Cu2AlBSe4 (space group No. 82) / GGA-PBEsol / mean atomic volume 19 Å³ per atom
NbV2Ga2, (001) film, about 10 Å thick ({110} on the underlying tetragonal axes), with W for the outermost V / GGA-PBEsol / work function φ 4.6 eV
Y2Fe2CSn2 (space group No. 12), Ru_{Fe}, 1 in 8 / GGA-PBEsol / DOS within ~0.4 eV of EF 0.604 states/eV per atom
Sc4Al4SO11 (space group P1), far pair / GGA-PBEsol / pair interaction energy E_int (negative values indicate attraction) -0.497 eV
SrGa2Al6 (space group No. 123), Vac_{Al}^{0} (site 3 of 3), 36-atom cell, from the pure elements / HSE (remark: doubtful: it includes the strain energy of another functional's geometry) / E_form 0.8 eV
Sr2PdAg (space group Fm-3m), (110) surface, 5.3 Å film / r²SCAN (remark: doubtful) / DOS within ~0.2 eV of EF 0.547 states/eV per atom
ReOF2 (space group C2/m), sheet, 1 layer / HSE / calculated band-gap energy 0.0 eV
Nb3Mo3CoAl (space group R3), Fe substituting for Co, 1 in 4 / HSE (remark: doubtful: it includes the strain energy of another functional's geometry) / ΔE_sub 0.2 eV
Cu2BSe3 (space group Cmc21), (100) surface, 16.4 Å film / r²SCAN / work function φ 5.4 eV
Ta4SnC2As (space group No. 187) / GGA-PBEsol / mean atomic volume 15 Å³ per atom
TiTa3Co8 (space group No. 115) / GGA-PBEsol / DOS within ~0.4 eV of EF 1.398 states/eV per atom / spin polarization P close to the Fermi level -11.26 % / highest spin magnetic moment among all atomic sites 0.348 Bohr magnetons
In5AlAs2Sb4 (space group No. 6), Hf_{In} (site 1 of 5), 1 in 10 / HSE (remark: doubtful) / net spin magnetization integrated over the cell 0.500 Bohr magnetons / highest spin magnetic moment among all atomic sites 0.199 Bohr magnetons
HgInAsSe (space group No. 160), Ti_{In}, 1 in 7 / GGA-PBEsol / ΔE_sub 0.1 eV
LuSbI6 (space group No. 5), sheet, 2 layers / HSE06+D3 / electron affinity (EA) 3.3 eV
SrPt2CuGa (space group No. 119) / HISS / DOS within ~0.2 eV of EF 0.307 states/eV per atom
InGaBi2, (110) film, about 13 Å thick (on the ordered crystal's own axes) / GGA-PBEsol / work function φ 4.1 eV